Simulation summary

## HfN3Ti2 (space group P-3m1), -0.5% uniaxial strain along [0001]
DFT (PBEsol) results
strain averaged over the two transverse directions: 0.149 %

## CFeV (space group P3m1), +1.6% uniaxial strain along [0001]
DFT (PBEsol) results
average volume per atom: 9.9 Å³/atom

## lithium monoboride (LiB) (space group P6_3/mmc)
optB88-vdW results
average volume per atom: 10.8 Å³/atom

## AsRbSe2Sr3 (space group P4/mmm), -2% biaxial strain in the (001) plane
DFT (r2SCAN) results
ε_⊥ (normal to the (001) plane): 0.397 %

## Fe2MnNi3 (space group P2/m), -2.25% biaxial strain in the (001) plane, other dimensions held
DFT (PBEsol) results
average nearest-neighbor distance: 2.407 Å
shortest center-to-vertex distance in the Mn coordination polyhedron: 2.407 Å
longest Mn–neighbour distance in the first coordination sphere: 2.462 Å

## lanthanum diantimonide (LaSb2) (space group Cmce), -1.2% biaxial strain in the (001) plane
PET-OMat-S (machine-learned potential) results
average volume per atom: 30.5 Å³/atom

## InPtZn (space group Imma), +2.4% uniaxial strain along [001]
DFT (PBEsol) results
longest Pt–neighbour distance in the first coordination sphere: 3.044 Å
strain averaged over the two transverse directions: -1.101 %

## elpasolite BiCs2F6Na (space group Fm-3m)
DFT (PBEsol) results
lowest zone-center optical phonon frequency (negative if imaginary): 46.99 cm^-1

## BaO6PbZr2 (space group P4/mmm)
revPBE results
conduction-band effective mass: 0.96 m₀

## CGaNbS (space group R3m)
DFT (r2SCAN) results
near-Fermi-level density of states (DOS, window half-width ≈ 0.2 eV): 0.187 states/eV per atom
mean carrier speed at the Fermi energy: 4.075 10⁵ m/s

## Ba2O6PdW (space group Fm-3m)
DFT (PBEsol) results
near-Fermi-level density of states (DOS, window half-width ≈ 0.2 eV): 0.310 states/eV per atom
elastic stiffness coefficient c11: 140.3 GPa
elastic stiffness coefficient c12: 145.9 GPa
elastic stiffness coefficient c44: 51.54 GPa
Hill-averaged shear modulus G_H: 17.10 GPa
isotropic Young's modulus in the Voigt–Reuss–Hill (VRH) scheme: 49.43 GPa

## Rb2PbO3 (space group Cmc21), -3% biaxial strain in the (001) plane
HSE06@PBE results
theoretical smallest valence-to-conduction band gap at the same k-point: 2.767 eV

## Cu2NiPt (space group C2/m)
EAM (force field) results
K_0: 179 GPa

## 211 MAX phase AlCNb2
DFT (PBEsol) results
average volume per atom: 14.3 Å³/atom

## Ba2SrZr2SnO9 (space group P3m1), +2% biaxial strain in the (0001) plane, other dimensions held
PBE0@PBE results
theoretical bandgap energy: 6.29 eV

## Ba2O6PbSn (space group P4/mmm), at 4 GPa
DFT (r2SCAN) results
ΔV/V: -2.726 %